| Compound | Symmetry | System | observed | Functional | IP [eV] |
|---|---|---|---|---|---|
| rocksalt YN | No. 225 | (110) face, film thickness 3.5 Å | - | SCAN | 2.8 |
| Bi1 Sb1 Se3 | No. 62 | (100) face, film thickness 5.8 Å | - | HSE06@PBE | 5.7 |
| gray tin (Sn) | - | (110) face, H-terminated 9.4 Å slab | - | DFT (PBE) | 4.6 |
| ordered Hf0.5Ti0.5O2 | No. 31 | (100) face, film thickness 3.9 Å | - | DFT (PBEsol) | 7.6 |
| Ruddlesden-Popper Ba2SnO4 | - | (001) face, film thickness 19.9 Å | - | DFT (PBE) | 3.3 |
| SC16 GaAs | Pa-3 | (001) surface, 3.5 Å film | GaAs (F-43m): ionisation energy = 5.55 eV ((001) face, c(2x8) reconstruction, work function plus Fermi level position) | DFT (PBE) | 5.5 |
| wurtzite CdSe | - | (10-10) face, film thickness 11.2 Å | CdSe (wurtzite, P63mc): ionisation energy = 6.62 eV (photothreshold) | PBEsol+D3(BJ) | 5.7 |
| Hf1 O2 | - | (100)-oriented slab, thickness ~10 Å, S replacing the outermost O atoms | - | DFT (PBE) | 6.6 |
| CuPt-ordered InGaSb2 | R3m | (11-20) surface, 8.9 Å film | - | PBE+D4 | 4.5 |
| Cl1 N1 Zr1 | - | 2D slab | - | DFT (r2SCAN) | 6.7 |
| ordered Ga0.5Al0.5N | - | (11-20)-oriented slab, thickness ~8 Å, In replacing the outermost Ga atoms | - | DFT (PBE) | 5.2 |
| B1 P1 | No. 166 | (11-20) face, film thickness 8.1 Å | - | DFT (PBE) | 5.4 |